Crystal; Symmetry; Method; ω_p [eV]; Square root of the mean-square Fermi velocity [×10⁵ m/s]; Bulk resistivity × electron mean free path [×10⁻¹⁶ Ω m²]; Smallest principal plasma frequency [eV]; Maximum plasma frequency [eV]; Resistivity–mean free path product along the best axis [×10⁻¹⁶ Ω m²]
TaNbB2; Amm2; r2SCAN; 4.92; 7.04; 14.7; 4.24; 5.27; 13.0